amorphous-phase InGaZnO4, O atom (bonded to 1 Ga and 2 Zn; 2.77 Å from the defect) at an O vacancy (charge +2; the missing O was bonded to 2 Ga and 1 Zn; nearest metals Ga at 2.1 Å, Zn at 2.2 Å, Ga at 2.6 Å, Zn at 3.0 Å and In at 3.2 Å) by DFT (r2SCAN) (remark: such values missed their lab check; a learned potential made the glass) -> ¹⁷O quadrupole coupling constant (C_Q) 5.59 MHz, asymmetry parameter of the nuclear quadrupole interaction 0.35